harmonic transition-state theory on optB88-vdW//rev-vdW-DF2 predicts that the elementary step CH3OH* ⟶ CH3O* + H* on a Ru(0001) surface precovered with 4-isopropyltoluene at 0.6 nm⁻² (1.59 nm² cell, cymene: p-cymene) (remark: the same calculation in rev-vdW-DF2 missed its lab check on clean surfaces' barriers) has a log10 of the forward rate constant in s⁻¹ (200 °C) of 7.6, a log10 of the forward rate constant in s⁻¹ (300 °C) of 8.5, a log10 of the forward rate constant in s⁻¹ (400 °C) of 9.2 and a log10 of the backward rate constant in s⁻¹ (300 °C, per site at unit coverages) of 2.9.
harmonic transition-state theory on r2SCAN+rVV10//rev-vdW-DF2 predicts that the reaction Ti(CH3)(NH2)Cp2* → Ti(NH2)Cp2* + CH3* on N/Ti-terminated TiN(100) (remark: the same calculation in rev-vdW-DF2 missed its lab check on barriers; only an estimate, as no saddle converged) has a log10 of the forward rate constant in s⁻¹ (200 °C) of 9.9, a log10 of the forward rate constant in s⁻¹ (300 °C) of 10.5, a log10 of the forward rate constant in s⁻¹ (400 °C) of 10.8 and a log10 of the backward rate constant in s⁻¹ (300 °C, per site at unit coverages) of 2.1.
harmonic transition-state theory on optB88-vdW//rev-vdW-DF2 predicts that the reaction chd* → cyclo[CH2CHCHCHCHCH]* + H* on Rh(111) precovered with 1.9 (Cp) per nm² (1.57 nm² cell, chd: 1,3-cyclohexadiene) (remark: the same calculation in rev-vdW-DF2 missed its lab check on clean surfaces' barriers; may be too fast, as any rise to the separated fragments isn't counted) has a log10 of the forward rate constant in s⁻¹ (200 °C) of 9.1, a log10 of the forward rate constant in s⁻¹ (300 °C) of 9.8 and a log10 of the forward rate constant in s⁻¹ (400 °C) of 10.3.
harmonic transition-state theory on rev-vdW-DF2 predicts that the reaction Hf(HN(CH3)2)(N(CH3)2)2CpN* → Hf(N(CH3)2)2CpN* + HN(CH3)2* on Hf/N-terminated HfN(100) (remark: this method missed its lab check on barriers; the barrier may be far too high, as the path may not begin at the reactant's lowest pose) has a log10 of the forward rate constant in s⁻¹ (200 °C) of 3.7, a log10 of the forward rate constant in s⁻¹ (300 °C) of 5.6, a log10 of the forward rate constant in s⁻¹ (400 °C) of 7.0 and a log10 of the backward rate constant in s⁻¹ (300 °C, per site at unit coverages) of 2.4.
harmonic transition-state theory on rev-vdW-DF2 predicts that WO2Cl2* dissociation to WOCl2* + O* on the (112) face of Si-terminated tetragonal WSi2 carrying 4.8 CH3 per nm² (A = 1.24 nm²) (remark: this method missed its lab check on clean surfaces' barriers; the surface itself rearranges; the layer rearranges into a higher form than its reference, and a lower one may exist; the saddle has no imaginary mode on a rigid slab; may be too fast, as any rise to the separated fragments isn't counted) has a log10 of the forward rate constant in s⁻¹ (200 °C) of 10.2, a log10 of the forward rate constant in s⁻¹ (300 °C) of 10.5 and a log10 of the forward rate constant in s⁻¹ (400 °C) of 10.8.
harmonic transition-state theory on RPBE//rev-vdW-DF2 gives the reaction Ni(CH2CHCH2)(Cp)* → Ni(cyclo[CCHCHCHCH])(CH2CHCH2)* + H* on Si-terminated NiSi2(111) precovered with 2.6 N(CH3)2 per nm² (A = 1.15 nm²) (remark: may be too fast, as any rise to the separated fragments isn't counted; the reactant is unbound in this method, so this means little) a log10 of the forward rate constant in s⁻¹ (200 °C) of -0.2, a log10 of the forward rate constant in s⁻¹ (300 °C) of 2.1 and a log10 of the forward rate constant in s⁻¹ (400 °C) of 3.7.
harmonic transition-state theory on rev-vdW-DF2 predicts that the dissociation of adsorbed HCOOH to adsorbed HCOO and H on Ir(111) with 3.1 preadsorbed acetylacetonate ligands per nm² (1.61 nm² cell, acac: acetylacetonate) (remark: this method missed its lab check on clean surfaces' barriers; the layer rearranges into a lower form than its reference; the layer has a lower arrangement that the search missed; counts from the reactant's rearranged layer; the top may be too high, as its layer is in a higher form than the reactant's; the search may have missed a lower arrangement of the layer) has a log10 of the forward rate constant in s⁻¹ (200 °C) of 4.3, a log10 of the forward rate constant in s⁻¹ (300 °C) of 5.5 and a log10 of the forward rate constant in s⁻¹ (400 °C) of 6.4.
harmonic transition-state theory on RPBE//rev-vdW-DF2 gives the reaction N2O* → NO* + N* on Mo(110) precovered with 10.7 CO per nm² (1.12 nm² cell) (remark: an adsorbed state may be short-lived; the barrier may be too high, as the path starts above the reactants' lowest state; the reactant is unbound in this method, so this means little) a log10 of the forward rate constant in s⁻¹ (200 °C) of 11.6, a log10 of the forward rate constant in s⁻¹ (300 °C) of 12.0 and a log10 of the forward rate constant in s⁻¹ (400 °C) of 12.2.
harmonic transition-state theory on r2SCAN+rVV10//rev-vdW-DF2 predicts that the reaction Al(N(CH3)2)(Me-amd)* → Al(N(CH3)2)* + Me-amd* on Al/Cu-terminated η2-CuAl(001) (axes b < c < a) (Me-amd: N,N'-dimethylacetamidinate) (remark: the same calculation in rev-vdW-DF2 missed its lab check on barriers; the saddle has no imaginary mode on a rigid slab; DFT didn't follow the whole path) has a log10 of the forward rate constant in s⁻¹ (200 °C) of 0.5, a log10 of the forward rate constant in s⁻¹ (300 °C) of 2.5, a log10 of the forward rate constant in s⁻¹ (400 °C) of 3.9 and a log10 of the backward rate constant in s⁻¹ (300 °C, per site at unit coverages) of 0.4.
harmonic transition-state theory on optB88-vdW//rev-vdW-DF2 predicts that the bond scission of adsorbed CH2CHCH that gives C2H2* and CH2* on the Al-terminated (10-11) surface of Ni2Al3 (remark: the same calculation in rev-vdW-DF2 missed its lab check on barriers) has a log10 of the forward rate constant in s⁻¹ (200 °C) of 1.9, a log10 of the forward rate constant in s⁻¹ (300 °C) of 3.8, a log10 of the forward rate constant in s⁻¹ (400 °C) of 5.2 and a log10 of the backward rate constant in s⁻¹ (300 °C, per site at unit coverages) of -0.9.
harmonic transition-state theory on r2SCAN+rVV10//rev-vdW-DF2 gives the elementary step SiH3SiHSiH2* → SiH2SiH* + SiH3* on CoSi2(110) with mixed Co/Si termination (remark: the same calculation in rev-vdW-DF2 missed its lab check on barriers; the saddle is mainly another motion than the bond's breaking) a log10 of the forward rate constant in s⁻¹ (200 °C) of 11.2, a log10 of the forward rate constant in s⁻¹ (300 °C) of 11.3, a log10 of the forward rate constant in s⁻¹ (400 °C) of 11.4 and a log10 of the backward rate constant in s⁻¹ (300 °C, per site at unit coverages) of 1.7.
harmonic transition-state theory on optB88-vdW//rev-vdW-DF2 predicts that the reaction Ni(iPr-dad)2* → Ni(CH3CH(CH3)NCHCHNC(CH3)CH3)(iPr-dad)* + H* on Ni/Si-terminated NiSi(111) precovered with 3.9 CH3 per nm² (1.54 nm² cell, iPr-dad: 1,4-diisopropyl-1,4-diazabutadiene) (remark: the same calculation in rev-vdW-DF2 missed its lab check on clean surfaces' barriers; may be too fast, as any rise to the separated fragments isn't counted) has a log10 of the forward rate constant in s⁻¹ (200 °C) of 5.6, a log10 of the forward rate constant in s⁻¹ (300 °C) of 6.6 and a log10 of the forward rate constant in s⁻¹ (400 °C) of 7.4.
harmonic transition-state theory on r2SCAN+rVV10//rev-vdW-DF2 predicts that the formation of RhCl2* and Cl* from RhCl3* on the Al/Rh-terminated RhAl(110) slab with CH3CH(CH2)CH3 preadsorbed at a surface density of 3.0 nm⁻² (A = 1.01 nm²) (remark: the same calculation in rev-vdW-DF2 missed its lab check on clean surfaces' barriers; the layer rearranges into a higher form than its reference, and a lower one may exist; an adsorbed state may be short-lived; it may split as it lands; may be too fast, as any rise to the separated fragments isn't counted) has a log10 of the forward rate constant in s⁻¹ (200 °C) of 11.1, a log10 of the forward rate constant in s⁻¹ (300 °C) of 11.4 and a log10 of the forward rate constant in s⁻¹ (400 °C) of 11.6.
harmonic transition-state theory on optB88-vdW//rev-vdW-DF2 predicts that the elementary step SiH3SiH* → SiH3* + SiH* on Ti5Si3(0001) with mixed Si/Ti termination (remark: the same calculation in rev-vdW-DF2 missed its lab check on barriers; the program warned about an electronic state; an earlier saddle may be higher) has a log10 of the forward rate constant in s⁻¹ (200 °C) of 9.1, a log10 of the forward rate constant in s⁻¹ (300 °C) of 9.6, a log10 of the forward rate constant in s⁻¹ (400 °C) of 10.0 and a log10 of the backward rate constant in s⁻¹ (300 °C, per site at unit coverages) of 0.7.
harmonic transition-state theory on RPBE//rev-vdW-DF2 predicts that the reaction cyclo[C(CHCH2)CCCHCH]* → cyclo[C(CHCH)CCCHCH]* + H* on Al-terminated NiAl(100) has a log10 of the forward rate constant in s⁻¹ (200 °C) of 9.2, a log10 of the forward rate constant in s⁻¹ (300 °C) of 10.0, a log10 of the forward rate constant in s⁻¹ (400 °C) of 10.5 and a log10 of the backward rate constant in s⁻¹ (300 °C, per site at unit coverages) of 4.8.
harmonic transition-state theory on optB88-vdW//rev-vdW-DF2 gives the elementary reaction cyclo[CH(SiI)CHCHCHCH]_ads → cyclo[CH(Si)CHCHCHCH]_ads + I_ads over Si/Ti-terminated C54-type TiSi2(131) (axis setting a < b < c) (remark: the same calculation in rev-vdW-DF2 missed its lab check on barriers) a log10 of the forward rate constant in s⁻¹ (200 °C) of 9.1, a log10 of the forward rate constant in s⁻¹ (300 °C) of 9.7, a log10 of the forward rate constant in s⁻¹ (400 °C) of 10.1 and a log10 of the backward rate constant in s⁻¹ (300 °C, per site at unit coverages) of 1.2.
harmonic transition-state theory on optB88-vdW//rev-vdW-DF2 predicts that the reaction Al(CH3)2Cl* → Al(CH3)2* + Cl* on Al-terminated θ-CuAl2(001) precovered with 3.8 (Cp) per nm² (A = 1.83 nm²) (remark: the same calculation in rev-vdW-DF2 missed its lab check on clean surfaces' barriers; the surface itself rearranges; an adsorbed state may be short-lived; the barrier may be far too high, as the path may not begin at the reactant's lowest pose; the layer rearranges into a higher form than its reference, and a lower one may exist; the search may have missed a lower arrangement of the layer; only an estimate, as no saddle converged; may be too fast, as any rise to the separated fragments isn't counted) has a log10 of the forward rate constant in s⁻¹ (200 °C) of -0.6, a log10 of the forward rate constant in s⁻¹ (300 °C) of 1.7 and a log10 of the forward rate constant in s⁻¹ (400 °C) of 3.3.
harmonic transition-state theory on r2SCAN+rVV10//rev-vdW-DF2 predicts that the reaction MoF5* → MoF4* + F* on Si-terminated Mo3Si(110) precovered with 5.2 I per nm² (1.35 nm² cell) (remark: the same calculation in rev-vdW-DF2 missed its lab check on clean surfaces' barriers; may be too fast, as any rise to the separated fragments isn't counted) has a log10 of the forward rate constant in s⁻¹ (200 °C) of 8.1, a log10 of the forward rate constant in s⁻¹ (300 °C) of 8.9, a log10 of the forward rate constant in s⁻¹ (400 °C) of 9.6 and a log10 of the reaction probability per collision from the gas (300 °C, if the layer doesn't block it) of 0.0.
harmonic transition-state theory on RPBE//rev-vdW-DF2 predicts that the reaction SiH3OCH3* → CH3O* + SiH3* on Si-terminated HfSi(210) (axes b < c < a) has a log10 of the forward rate constant in s⁻¹ (200 °C) of 9.9, a log10 of the forward rate constant in s⁻¹ (300 °C) of 10.3, a log10 of the forward rate constant in s⁻¹ (400 °C) of 10.7, a log10 of the backward rate constant in s⁻¹ (300 °C, per site at unit coverages) of 6.4 and a log10 of the reaction probability per collision from the gas (300 °C) of -1.2.
harmonic transition-state theory on r2SCAN+rVV10//rev-vdW-DF2 gives Co(CO)(NO)* ⟶ Co(NO)* + CO* on Al/Co-terminated CoAl(110) with an O areal density of 11.0 atoms per nm² (A = 0.91 nm²) (remark: the same calculation in rev-vdW-DF2 missed its lab check on clean surfaces' barriers; the surface itself rearranges; the energy of spin polarization is rev-vdW-DF2's; the program warned about an electronic state; the slab's lower magnetic state isn't used) a log10 of the forward rate constant in s⁻¹ (200 °C) of 5.2, a log10 of the forward rate constant in s⁻¹ (300 °C) of 6.7 and a log10 of the forward rate constant in s⁻¹ (400 °C) of 7.7.
harmonic transition-state theory on optB88-vdW//rev-vdW-DF2 predicts that the reaction Al(MeCp)Cl* → AlCl* + (MeCp)* on Al-terminated D023-ZrAl3(110) (remark: the same calculation in rev-vdW-DF2 missed its lab check on barriers) has a log10 of the forward rate constant in s⁻¹ (200 °C) of 8.2, a log10 of the forward rate constant in s⁻¹ (300 °C) of 9.0, a log10 of the forward rate constant in s⁻¹ (400 °C) of 9.5 and a log10 of the backward rate constant in s⁻¹ (300 °C, per site at unit coverages) of 10.3.
harmonic transition-state theory on RPBE//rev-vdW-DF2 gives the reaction Co(acac)3* → Co(CH3C(O)CHC(CH2)O)(acac)2* + H* on Co/Si-terminated CoSi(100) precovered with 1.9 N(CH3)2 per nm² (1.56 nm² cell, acac: acetylacetonate) (remark: may be too fast, as any rise to the separated fragments isn't counted; the reactant is unbound in this method, so this means little) a log10 of the forward rate constant in s⁻¹ (200 °C) of 10.7, a log10 of the forward rate constant in s⁻¹ (300 °C) of 11.1 and a log10 of the forward rate constant in s⁻¹ (400 °C) of 11.5.
harmonic transition-state theory on RPBE//rev-vdW-DF2 predicts that the reaction SiHCl3* → SiHCl2* + Cl* on Si-terminated TaSi2(10-12) precovered with 7.9 Cl per nm² (A = 1.53 nm²) (remark: the surface itself rearranges; the layer rearranges into a lower form than its reference; the layer has a lower arrangement that the search missed; counts from the reactant's rearranged layer; the top may be too high, as its layer is in a higher form than the reactant's; may include a further rebuilding of the surface; may be too fast, as any rise to the separated fragments isn't counted; the reactant is unbound in this method, so this means little) has a log10 of the forward rate constant in s⁻¹ (200 °C) of -18.8, a log10 of the forward rate constant in s⁻¹ (300 °C) of -13.5 and a log10 of the forward rate constant in s⁻¹ (400 °C) of -9.8.
harmonic transition-state theory on RPBE//rev-vdW-DF2 predicts that SiH2Cl2(ad) → SiHCl2(ad) + H(ad) on Ni-terminated δ-Ni2Si(100) (axis lengths b < a < c) with Ni precoverage 22.9 nm⁻² (A = 1.05 nm²) (remark: an adsorbed state may be short-lived; it may split as it lands; the saddle is mainly another motion than the bond's breaking) has a log10 of the forward rate constant in s⁻¹ (200 °C) of 11.4, a log10 of the forward rate constant in s⁻¹ (300 °C) of 11.6 and a log10 of the forward rate constant in s⁻¹ (400 °C) of 11.7.
harmonic transition-state theory on r2SCAN+rVV10//rev-vdW-DF2 predicts that the bond-breaking step that turns adsorbed CH3NH into adsorbed CH3N plus hydrogen adatom on Al/Ru-terminated RuAl(110) (remark: the same calculation in rev-vdW-DF2 missed its lab check on barriers; the slab's lower magnetic state isn't used) has a log10 of the forward rate constant in s⁻¹ (200 °C) of 8.0, a log10 of the forward rate constant in s⁻¹ (300 °C) of 8.9, a log10 of the forward rate constant in s⁻¹ (400 °C) of 9.6 and a log10 of the backward rate constant in s⁻¹ (300 °C, per site at unit coverages) of -0.4.
harmonic transition-state theory on r2SCAN+rVV10//rev-vdW-DF2 predicts that the reaction Ir(cyclo[C(CHCH3)CHCHCHCH])(cod)* → Ir(cod)* + cyclo[C(CHCH3)CHCHCHCH]* on Al/Ir-terminated IrAl(110) (cod: 1,5-cyclooctadiene) (remark: the same calculation in rev-vdW-DF2 missed its lab check on barriers; an adsorbate's ring lies on the surface, and has nearly left its metal) has a log10 of the forward rate constant in s⁻¹ (200 °C) of 12.7, a log10 of the forward rate constant in s⁻¹ (300 °C) of 12.9 and a log10 of the forward rate constant in s⁻¹ (400 °C) of 13.0.